Calculated properties

- wurtzite GaN in No. 186, defect pair of O replacing N and Be replacing Ga, charge 0, C3v symmetry, local vibrational mode: the highest of 4, 2-fold degenerate: DFT-r2SCAN (remark: may lie within the host's longitudinal optical band) share of the mode's kinetic energy (on the defect's Be) 0.38, share of the mode's kinetic energy (on an N 1.73 Å from the defect's Be, the higher in share of 2 such) 0.09, share of the mode's kinetic energy (on an N 1.73 Å from the defect's Be, the lower in share of 2 such) 0.09, share of the mode's kinetic energy (on an N 1.74 Å from the defect's Be) 0.08